Calculated properties

r2SCAN predicts that rhombohedral gallium aluminum oxide (GaAl₃O₆) [#148] has a linear pressure coefficient of E_g of 47.7 meV/GPa, a calculated hydrostatic deformation potential of the gap (dE_g/dlnV) of -12.0 eV, a calculated logarithmic volume derivative of the minimum direct bandgap of -12.0 eV and a bulk modulus (K) of 251 GPa.

r2SCAN gives ScAl3 [P63/mmc] a worst-axis resistivity scaling figure of merit ρ_0 × λ of 22.9 ×10⁻¹⁶ Ω m².

r2SCAN+rVV10 predicts that C18H12Lu2O14 [P-1] has a C44 of 10.9 GPa, a C55 of 15.5 GPa, a C66 of 23.2 GPa, a C14 of 6.3 GPa, a C15 of -6.6 GPa and a C16 of -14.3 GPa.

r2SCAN predicts that orthorhombic Ag-Zn-Sn compound Ag₅Zn₂Sn [#71] has a spectral width of the hyperbolic regime of 0.00 eV and an average interband contribution to Im(ε) in the 800–2500 nm range of 44.

r2SCAN+rVV10 gives orthorhombic scandium telluride (Sc₂Te₃) [#43] an E above hull of 96 meV/atom, a cohesive energy E_c of 4.53 eV atom⁻¹, a density ρ of 5.13 g/cm^3 and a formation enthalpy with spin-orbit coupling of -1.338 eV atom⁻¹. In the lab, Sc2Te3 (phase not stated) shows a cohesive energy of 4.38 eV per atom (heats of formation) and a density of 5.29 g/cm³.

HSE06 predicts that monoclinic potassium neptunium plutonium sulfide (K₂NpPuS₄) [#10] has a calculated direct gap E_g^dir of 1.45 eV.

r2SCAN+U predicts that monoclinic KLiMn(CO₃)(PO₄) [#4] has a K-site V_zz of -1.57 ×10²¹ V/m², an asymmetry parameter η of the K EFG tensor of 0.54, an absolute value of the nuclear quadrupole coupling constant of potassium of 2.28 MHz, a highest nuclear quadrupole resonance frequency of potassium of 1.20 MHz, a Li-site V_zz of 0.162 ×10²¹ V/m² and an asymmetry parameter η of the Li EFG tensor of 0.54.

r2SCAN+rVV10 gives orthorhombic calcium gallium antimonide (CaGaSb) [#63] a solar energy absorption of an opaque layer of 59 %, a light transmittance τ_v of a 10 nm layer of 25 %, a spectral width of the hyperbolic regime of 0.00 eV and an average interband contribution to Im(ε) in the 800–2500 nm range of 3.9.